DFT results

When an isolated pair of neutral Se and Ag atoms (lowest electronic state found, the interaction energy over the bare nuclei's repulsion) is calculated with scalar-relativistic r2SCAN (remark: not checked against measurements), the screening function at an interatomic distance of 1.3 Å is 0.00241, the screening function at an interatomic distance of 1.4 Å is 0.00161, the screening function at an interatomic distance of 1.5 Å is 0.00104, the screening function at an interatomic distance of 1.6 Å is 0.000643, the screening function at an interatomic distance of 1.8 Å is 0.000154 and the screening function at an interatomic distance of 2 Å is -8.76e-05.

When an isolated pair of neutral Sc and Ru atoms (lowest electronic state found, the interaction energy over the bare nuclei's repulsion) is calculated with scalar-relativistic r2SCAN (remark: not checked against measurements), the screening function at an interatomic distance of 0.6 Å is 0.0409, the screening function at an interatomic distance of 0.7 Å is 0.0276, the screening function at an interatomic distance of 0.8 Å is 0.0179, the screening function at an interatomic distance of 0.9 Å is 0.0116, the screening function at an interatomic distance of 1 Å is 0.00757 and the screening function at an interatomic distance of 1.1 Å is 0.00486.

We ran scalar-relativistic r2SCAN on a free pair of neutral bromine and palladium atoms (lowest-energy state found, ratio of the interatomic potential to the unscreened nuclear repulsion) (remark: not checked against measurements) and found that its screening function at an interatomic distance of 0.7 Å is 0.0233, its screening function at an interatomic distance of 0.8 Å is 0.0164, its screening function at an interatomic distance of 0.9 Å is 0.0114, its screening function at an interatomic distance of 1 Å is 0.00775, its screening function at an interatomic distance of 1.1 Å is 0.00525 and its screening function at an interatomic distance of 1.2 Å is 0.00355.

When an isolated pair of neutral Fe and Se atoms (lowest electronic state found, the interaction energy over the bare nuclei's repulsion) is calculated with scalar-relativistic r2SCAN (remark: not checked against measurements), the screening function at an interatomic distance of 0.6 Å is 0.0373, the screening function at an interatomic distance of 0.7 Å is 0.0257, the screening function at an interatomic distance of 0.8 Å is 0.0176, the screening function at an interatomic distance of 0.9 Å is 0.0120, the screening function at an interatomic distance of 1 Å is 0.00798 and the screening function at an interatomic distance of 1.1 Å is 0.00542.

When a free pair of neutral argon and germanium atoms (lowest-energy state found, ratio of the interatomic potential to the unscreened nuclear repulsion) is calculated with scalar-relativistic r2SCAN (remark: not checked against measurements), the screening function at an interatomic distance of 1.1 Å is 0.00890, the screening function at an interatomic distance of 1.2 Å is 0.00650, the screening function at an interatomic distance of 1.3 Å is 0.00470, the screening function at an interatomic distance of 1.4 Å is 0.00337, the screening function at an interatomic distance of 1.5 Å is 0.00242 and the screening function at an interatomic distance of 1.6 Å is 0.00173.

We ran scalar-relativistic r2SCAN on a free pair of neutral rubidium and technetium atoms (lowest-energy state found, ratio of the interatomic potential to the unscreened nuclear repulsion) (remark: not checked against measurements; the basis may hold a barely bound electron too tightly) and found that its screening function at an interatomic distance of 0.35 Å is 0.100.

When an isolated pair of neutral Nb and Te atoms (lowest electronic state found, the interaction energy over the bare nuclei's repulsion) is calculated with scalar-relativistic r2SCAN (remark: not checked against measurements), the screening function at an interatomic distance of 0.8 Å is 0.0160, the screening function at an interatomic distance of 0.9 Å is 0.0113, the screening function at an interatomic distance of 1 Å is 0.00826, the screening function at an interatomic distance of 1.1 Å is 0.00610, the screening function at an interatomic distance of 1.2 Å is 0.00450 and the screening function at an interatomic distance of 1.3 Å is 0.00331.

When a free pair of neutral hydrogen and titanium atoms (lowest-energy state found, ratio of the interatomic potential to the unscreened nuclear repulsion) is calculated with scalar-relativistic r2SCAN (remark: not checked against measurements), the screening function at an interatomic distance of 0.25 Å is 0.294 and the screening function at an interatomic distance of 0.3 Å is 0.243.

When a free pair of neutral potassium and xenon atoms (lowest-energy state found, ratio of the interatomic potential to the unscreened nuclear repulsion) is calculated with scalar-relativistic r2SCAN (remark: not checked against measurements), the screening function at an interatomic distance of 2 Å is 0.00119, the screening function at an interatomic distance of 2.2 Å is 0.000714, the screening function at an interatomic distance of 2.4 Å is 0.000420, the screening function at an interatomic distance of 2.6 Å is 0.000243, the screening function at an interatomic distance of 2.8 Å is 0.000139 and the screening function at an interatomic distance of 3 Å is 8e-05.

We ran scalar-relativistic r2SCAN on a free pair of neutral lithium and cadmium atoms (lowest-energy state found, ratio of the interatomic potential to the unscreened nuclear repulsion) (remark: not checked against measurements) and found that its screening function at an interatomic distance of 0.35 Å is 0.143, its screening function at an interatomic distance of 0.4 Å is 0.115, its screening function at an interatomic distance of 0.45 Å is 0.0941, its screening function at an interatomic distance of 0.5 Å is 0.0779, its screening function at an interatomic distance of 0.6 Å is 0.0555 and its screening function at an interatomic distance of 0.7 Å is 0.0405.

When a free pair of neutral neon and manganese atoms (lowest-energy state found, ratio of the interatomic potential to the unscreened nuclear repulsion) is calculated with scalar-relativistic r2SCAN (remark: not checked against measurements), the screening function at an interatomic distance of 1.5 Å is 0.00211, the screening function at an interatomic distance of 1.6 Å is 0.00147, the screening function at an interatomic distance of 1.8 Å is 0.000779, the screening function at an interatomic distance of 2 Å is 0.000463, the screening function at an interatomic distance of 2.2 Å is 0.000302 and the screening function at an interatomic distance of 2.4 Å is 0.000206.

We ran scalar-relativistic r2SCAN on a free pair of neutral aluminum and chlorine atoms (lowest-energy state found, ratio of the interatomic potential to the unscreened nuclear repulsion) (remark: not checked against measurements) and found that its screening function at an interatomic distance of 0.9 Å is 0.0258, its screening function at an interatomic distance of 1 Å is 0.0197, its screening function at an interatomic distance of 1.1 Å is 0.0145, its screening function at an interatomic distance of 1.2 Å is 0.00998, its screening function at an interatomic distance of 1.3 Å is 0.00630 and its screening function at an interatomic distance of 1.4 Å is 0.00344.

We ran scalar-relativistic r2SCAN on a free pair of neutral lithium and magnesium atoms (lowest-energy state found, ratio of the interatomic potential to the unscreened nuclear repulsion) (remark: not checked against measurements) and found that its screening function at an interatomic distance of 1.2 Å is 0.0202, its screening function at an interatomic distance of 1.3 Å is 0.0170, its screening function at an interatomic distance of 1.4 Å is 0.0145, its screening function at an interatomic distance of 1.5 Å is 0.0123, its screening function at an interatomic distance of 1.6 Å is 0.0104 and its screening function at an interatomic distance of 1.8 Å is 0.00711.

We ran scalar-relativistic r2SCAN on a free pair of neutral helium and rhodium atoms (lowest-energy state found, ratio of the interatomic potential to the unscreened nuclear repulsion) (remark: not checked against measurements) and found that its screening function at an interatomic distance of 0.7 Å is 0.0355, its screening function at an interatomic distance of 0.8 Å is 0.0243, its screening function at an interatomic distance of 0.9 Å is 0.0166, its screening function at an interatomic distance of 1 Å is 0.0111, its screening function at an interatomic distance of 1.1 Å is 0.00732 and its screening function at an interatomic distance of 1.2 Å is 0.00472.

When a free pair of neutral titanium and indium atoms (lowest-energy state found, ratio of the interatomic potential to the unscreened nuclear repulsion) is calculated with scalar-relativistic r2SCAN (remark: not checked against measurements), the screening function at an interatomic distance of 0.6 Å is 0.0397, the screening function at an interatomic distance of 0.7 Å is 0.0264, the screening function at an interatomic distance of 0.8 Å is 0.0183 and the screening function at an interatomic distance of 0.9 Å is 0.0131.

When a free pair of neutral carbon and selenium atoms (lowest-energy state found, ratio of the interatomic potential to the unscreened nuclear repulsion) is calculated with scalar-relativistic r2SCAN (remark: not checked against measurements), the screening function at an interatomic distance of 0.125 Å is 0.412, the screening function at an interatomic distance of 0.15 Å is 0.356, the screening function at an interatomic distance of 0.2 Å is 0.271, the screening function at an interatomic distance of 0.25 Å is 0.214, the screening function at an interatomic distance of 0.3 Å is 0.176 and the screening function at an interatomic distance of 0.35 Å is 0.143.